DFT results

Q: What does r2SCAN shifted to the HSE06 gap give for monoclinic TbEr₂YN₄ (space group No. 10) (remark: 4f levels left out)?
A: The calculated energy difference ΔE (absorption onset minus band gap) is 0.35 eV, the threshold energy for direct absorption of 10 per micrometer is 1.45 eV, the linear absorption coefficient (direct transitions, 589 nm) is 20 per μm and the ideal PCE at 0.5 μm absorber thickness (direct transitions only) is 22.4 %.

Task: estimate the r2SCAN shifted to the HSE06 gap result for KCu2VS4 (space group Ama2).
Answer: calculated energy difference ΔE (absorption onset minus band gap) 0.11 eV, threshold energy for direct absorption of 10 per micrometer 2.56 eV, linear absorption coefficient (direct transitions, 589 nm) 0.00 per μm and ideal PCE at 0.5 μm absorber thickness (direct transitions only) 17.1 %

Q: What does r2SCAN+rVV10 shifted to the HSE06 gap give for rhombohedral FrPt₂Se₃ (space group No. 166)?
A: The calculated energy difference ΔE (absorption onset minus band gap) is 0.09 eV, the threshold energy for direct absorption of 10 per micrometer is 2.06 eV, the linear absorption coefficient (direct transitions, 589 nm) is 13 per μm and the ideal PCE at 0.5 μm absorber thickness (direct transitions only) is 24.9 %.

Q: What does r2SCAN shifted to the HSE06 gap give for CaMg30NbO32 (space group P4/mmm)?
A: The calculated energy difference ΔE (absorption onset minus band gap) is 1.30 eV, the threshold energy for direct absorption of 10 per micrometer is 4.78 eV, the linear absorption coefficient (direct transitions, 589 nm) is 0.0061 per μm and the ideal PCE at 0.5 μm absorber thickness (direct transitions only) is 0.7 %.

Task: estimate the r2SCAN+U shifted to the HSE06 gap result for monoclinic W(PO₄)F (space group No. 15).
Answer: calculated energy difference ΔE (absorption onset minus band gap) 0.17 eV, threshold energy for direct absorption of 10 per micrometer 4.06 eV, linear absorption coefficient (direct transitions, 589 nm) 0.049 per μm and ideal PCE at 0.5 μm absorber thickness (direct transitions only) 6.5 %

Q: What does r2SCAN+rVV10 shifted to the HSE06 gap give for orthorhombic Ba₂BiScS₅ (space group No. 36)?
A: The calculated energy difference ΔE (absorption onset minus band gap) is 0.40 eV, the threshold energy for direct absorption of 10 per micrometer is 2.87 eV, the linear absorption coefficient (direct transitions, 589 nm) is 1.3 per μm and the ideal PCE at 0.5 μm absorber thickness (direct transitions only) is 17.4 %.

Task: estimate the r2SCAN+rVV10 shifted to the HSE06 gap result for orthorhombic NbMoS₄ (space group No. 35).
Answer: calculated energy difference ΔE (absorption onset minus band gap) 0.22 eV, threshold energy for direct absorption of 10 per micrometer 0.75 eV, linear absorption coefficient (direct transitions, 589 nm) 1.4 per μm and ideal PCE at 0.5 μm absorber thickness (direct transitions only) 13.5 %

Q: What does r2SCAN+rVV10 shifted to the HSE06 gap give for tetragonal Sr₃Cu₂O₄Br₂ (space group No. 139)?
A: The calculated energy difference ΔE (absorption onset minus band gap) is 0.90 eV, the threshold energy for direct absorption of 10 per micrometer is 3.36 eV, the linear absorption coefficient (direct transitions, 589 nm) is 0.00 per μm and the ideal PCE at 0.5 μm absorber thickness (direct transitions only) is 1.4 %.